{"compound": "gillespite I (BaFeSi4O10)", "method": "r2SCAN+U", "remark": "the magnetic order is undecided", "largest atomic moment [μB]": 3.45, "magnetisation [T]": 0.20, "lead of parallel spins over the best other order [meV per magnetic atom]": 0.0}